Crystal & Symmetry & Method & Lattice constant a [Å] & Lattice constant c [Å] & Density [g/cm³] & Mean distance to the nearest neighbour [Å] & Shortest distance between two atoms [Å] \\
\hline
Zr$_{2}$GaN & R3m & r²SCAN & 3.251 & 21.17 & 6.844 & 2.428 & 2.252 \\